1. β-cuprous thiocyanate (P6₃mc), N-on-S antisite defect, Δμ from equilibrium with the host's decomposition products: r²SCAN with HSE06 band edges formation energy (charge 0, Fermi level at VBM) 0.65 eV, formation energy (charge -1, Fermi level at VBM) 1.61 eV
2. lanthanum orthoarsenate (I4₁/a), substitutional Si impurity at the As site, at the chemical potential limit most favorable to the defect: r²SCAN with HSE06 band edges formation energy (charge +2, Fermi level at VBM) 0.11 eV, formation energy (charge 0, Fermi level at VBM) 1.52 eV, formation energy (charge -1, Fermi level at VBM) 3.20 eV
3. CaZn₂As₂ (P3̄m1), substitutional Li impurity at the Zn site, at the chemical potential limit most favorable to the defect: r²SCAN with HSE06 band edges formation energy (charge 0, Fermi level at VBM) -0.06 eV, formation energy (charge -1, Fermi level at VBM) -0.04 eV
4. AgCdInS3 (Cm), Ag on Cd's site, in the growth that favours it most: r²SCAN+rVV10 with HSE06 band edges formation energy (charge -1, Fermi level at VBM) 0.97 eV
5. Cd(CH₄N₂S)₂(SCN)₂·2H₂O (P1̄), O monovacancy, Δμ from equilibrium with the host's decomposition products: r²SCAN+rVV10 with HSE06 band edges (remark: further charges may be stable) formation energy (charge +2, Fermi level at VBM) -0.14 eV, formation energy (charge +1, Fermi level at VBM) 1.37 eV, formation energy (charge 0, Fermi level at VBM) 1.11 eV
6. 2H-copper indium oxide, substitutional Cl impurity at the O site, at the chemical potential limit most favorable to the defect: r²SCAN with HSE06 band edges formation energy (charge +1, Fermi level at VBM) 1.03 eV, formation energy (charge 0, Fermi level at VBM) 2.61 eV
7. rhombohedral C3S (R3m), Ca monovacancy, 9b lattice site, (x, y, z) = (0.17, 0.83, 0.78), growth limit where this defect forms most easily: r²SCAN with HSE06 band edges (remark: The perfect crystal gains by a distortion that a defect or a carrier set off in another calculation, so it is probably unstable at 0 K, and these numbers are for the undistorted form) formation energy (charge +2, Fermi level at VBM) 3.08 eV, formation energy (charge +1, Fermi level at VBM) 2.66 eV, formation energy (charge -1, Fermi level at VBM) 3.43 eV, formation energy (charge -2, Fermi level at VBM) 4.89 eV
8. HgCd2SeS2 (Cmc21), F on Se's site, in the growth that favours it most: r²SCAN+rVV10 with HSE06 band edges formation energy (charge +1, Fermi level at VBM) -0.13 eV, formation energy (charge -1, Fermi level at VBM) 2.39 eV